Simulation summary

| Crystal | Case | Theory | Remark | O 1s core-level binding energy shift relative to the O average in the defect-free film [eV] |
|---|---|---|---|---|
| amorphous InGaZnO4 quenched at 3 K/ps | O atom (neighbours Ga at 1.87 Å (which has 5 O), Ga at 1.89 Å (4 O), Zn at 2.00 Å (4 O), In at 2.24 Å (6 O)), defect-free, quenched sample 8 | HSE06 ΔSCF on r2SCAN geometries | not checked against measurements; a learned potential made the glass | 0.84 |